Simulation summary

bare Cu(111), ordered monolayer of the phosphonic acid C6H2F5O3P (R-PO(OH)2 → RPO3H* + ½ H2, R = pentafluorophenyl) by optB88-vdW on rev-vdW-DF2 geometries (remark: this kind of calculation missed its lab check) => packing density with the lowest energy per molecule (out of 2.6, 3.04 and 3.64) 3.64 molecules/nm²
bare (001)-oriented monoclinic WO₃ surface, ordered monolayer of the alcohol C4H10O (R-OH → RO* + H*, R = butyl, H* on a surface anion) by BEEF-vdW on rev-vdW-DF2 geometries (remark: this kind of calculation missed its lab check; at one density or more, protons moved, so the layer isn't quite the equation's product) => packing density with the lowest energy per molecule (out of 1.84 and 3.69) 3.69 molecules/nm²
bare monoclinic HfO2(-111), ordered monolayer of the carboxylic acid C19H38O2 (R-COOH → RCOO* + H*, R = octadecyl, H* on a surface anion) by optB88-vdW on rev-vdW-DF2 geometries (remark: this kind of calculation missed its lab check) => packing density with the lowest energy per molecule (out of 2.29 and 4.58) 2.29 molecules/nm²
bare α-Al2O3(0001), ordered monolayer of the phosphonic acid C12H27O3P (R-PO(OH)2 → RPO3H* + H*, R = dodecyl, H* on a surface anion) by r²SCAN+rVV10 on rev-vdW-DF2 geometries (remark: this kind of calculation missed its lab check; at one density or more, protons moved, so the layer isn't quite the equation's product; at one density or more, includes a rearrangement of the surface) => packing density with the lowest energy per molecule (out of 2.56, 3.41 and 5.11) 2.56 molecules/nm²
pristine (110) facet of Mo, ordered monolayer of the amine C10H6F17N (R-NH2 → RNH2*, R = 1H,1H,2H,2H-perfluorodecyl) by BEEF-vdW on rev-vdW-DF2 geometries (remark: this kind of calculation missed its lab check) => packing density with the lowest energy per molecule (out of 2.38, 2.86 and 3.58) 2.38 molecules/nm²
adsorbate-free TiN(100), ordered monolayer of the carboxylic acid C3H6O2 (R-COOH → RCOO* + ½ H2, R = ethyl) by BEEF-vdW on rev-vdW-DF2 geometries (remark: this kind of calculation missed its lab check) => packing density with the lowest energy per molecule (out of 3.2, 3.74 and 4.48) 4.48 molecules/nm²